At the r2SCAN on HSE06 geometries level, ruthenium incorporated on the aluminum sublattice in 2H-AlN (charge 0, spin 1/2, about C1 symmetry, nucleus: Al with 4 N at 1.84 to 1.89 Å, 3.21 Å from the atom with the most spin) (remark: the isotropic part lacks core polarization) shows an isotropic ²⁷Al hyperfine coupling a of 16.7 MHz and an axial ²⁷Al hyperfine coupling b (A∥ = a + 2b) of 1.57 MHz.
According to DD-PBE0 on HSE06 geometries, N on O's site next to N on O's site in θ-Al2O3 [C2/m] (charge +1, spin 1/2, on the O site with 3 Al at a mean 1.79 Å and the O site with 3 Al at a mean 1.79 Å, about C2h symmetry, nucleus: Al with 4 O at 1.75 to 1.80 Å, 4.56 Å from the atom with the most spin, mean of 4 alike) (remark: this charge is never the stable one; the isotropic part lacks core polarization) has an isotropic ²⁷Al hyperfine coupling a of 1.30 MHz and an axial ²⁷Al hyperfine coupling b (A∥ = a + 2b) of 0.32 MHz.